Simulation summary

| crystal | symmetry | case | theory | result |
|---|---|---|---|---|
| Sr2Ga2O5 | Pbca | - | r2SCANh | ε(0) 10.8 |
| beryllium palladium sulfide (Be2PdS3) | P42/mmc | temperature: 300 | Boltzmann equation in r2SCAN | average κ_L (r2SCAN, 300 K) 48.2 W/m·K; κ_lat along the lowest-conductivity axis (T = 300 K, BTE, r²SCAN) 17.19 W/m·K; anisotropy factor κ_lat(max)/κ_lat(min) at room temperature from the BTE with the r2SCAN meta-GGA 3.70; mean relative phonon linewidth at room temperature (BTE, r2SCAN) 0.35 %; relative coherence contribution to the lattice thermal conductivity at room temperature (BTE, r2SCAN) 0.37 % |